{"compound": "PtPd2MgB", "space_group": "P4/mmm", "method": "r2SCAN meta-GGA", "modulus of the palladium nuclear quadrupole coupling e²Qq/h [MHz]": 37.5, "principal component of the electric field gradient at the platinum site [×10²¹ V/m²]": -14.1, "asymmetry parameter η of the Pt EFG tensor": 0.00}
{"compound": "LaRuIrP2", "space_group": "I-4m2", "method": "r2SCAN meta-GGA", "modulus of the ruthenium nuclear quadrupole coupling e²Qq/h [MHz]": 9.95, "highest zero-field quadrupole resonance frequency of the Ru nuclei [MHz]": 2.99, "principal component of the electric field gradient at the iridium site [×10²¹ V/m²]": 9.43, "asymmetry parameter η of the Ir EFG tensor": 0.00, "modulus of the iridium nuclear quadrupole coupling e²Qq/h [MHz]": 186, "highest zero-field quadrupole resonance frequency of the Ir nuclei [MHz]": 93.1}
{"compound": "Ba2Pt3IrO12", "space_group": "C2/m", "method": "r2SCAN meta-GGA", "modulus of the iridium nuclear quadrupole coupling e²Qq/h [MHz]": 669, "highest zero-field quadrupole resonance frequency of the Ir nuclei [MHz]": 341}
{"compound": "ZnIrTi2", "space_group": "Cmcm", "method": "r2SCAN meta-GGA", "modulus of the iridium nuclear quadrupole coupling e²Qq/h [MHz]": 133, "highest zero-field quadrupole resonance frequency of the Ir nuclei [MHz]": 67.7}
{"compound": "LaAuIn4", "space_group": "Cmcm", "method": "r2SCAN meta-GGA", "modulus of the gold nuclear quadrupole coupling e²Qq/h [MHz]": 31.1, "highest zero-field quadrupole resonance frequency of the Au nuclei [MHz]": 16.0}
{"compound": "IrRuCo2", "space_group": "I-4m2", "method": "r2SCAN meta-GGA", "modulus of the ruthenium nuclear quadrupole coupling e²Qq/h [MHz]": 6.20, "highest zero-field quadrupole resonance frequency of the Ru nuclei [MHz]": 1.86, "principal component of the electric field gradient at the iridium site [×10²¹ V/m²]": -2.78, "asymmetry parameter η of the Ir EFG tensor": 0.00}
{"compound": "Zn4AuCu", "space_group": "C2/m", "method": "r2SCAN meta-GGA", "modulus of the gold nuclear quadrupole coupling e²Qq/h [MHz]": 218, "highest zero-field quadrupole resonance frequency of the Au nuclei [MHz]": 110}
{"compound": "HgMgRb2I6", "space_group": "P1", "method": "r2SCAN+rVV10", "modulus of the mercury nuclear quadrupole coupling e²Qq/h [MHz]": 238, "highest zero-field quadrupole resonance frequency of the Hg nuclei [MHz]": 129}
{"compound": "AuHgRb2I6", "space_group": "C2/m", "method": "r2SCAN+rVV10", "modulus of the mercury nuclear quadrupole coupling e²Qq/h [MHz]": 435, "highest zero-field quadrupole resonance frequency of the Hg nuclei [MHz]": 218, "principal component of the electric field gradient at the gold site [×10²¹ V/m²]": 15.9, "asymmetry parameter η of the Au EFG tensor": 0.03, "modulus of the gold nuclear quadrupole coupling e²Qq/h [MHz]": 210, "highest zero-field quadrupole resonance frequency of the Au nuclei [MHz]": 105}
{"compound": "IrRh5Sc2", "space_group": "Pbam", "method": "r2SCAN meta-GGA", "modulus of the iridium nuclear quadrupole coupling e²Qq/h [MHz]": 214, "highest zero-field quadrupole resonance frequency of the Ir nuclei [MHz]": 107}
{"compound": "Ca2CoPt4Ge3", "space_group": "P-4m2", "method": "r2SCAN meta-GGA", "modulus of the cobalt nuclear quadrupole coupling e²Qq/h [MHz]": 13.2, "highest zero-field quadrupole resonance frequency of the Co nuclei [MHz]": 2.82}
{"compound": "Au2IrCa5", "space_group": "Pbam", "method": "r2SCAN meta-GGA", "modulus of the gold nuclear quadrupole coupling e²Qq/h [MHz]": 80.7, "highest zero-field quadrupole resonance frequency of the Au nuclei [MHz]": 44.2}